LDA predicts that CrMgK2F6 (space group I4/mmm) (remark: doubtful: it includes the strain energy of another functional's geometry) has a mixing energy relative to KCrF3 and KMgF3 in the C2/m structure of 23.40 meV atom⁻¹.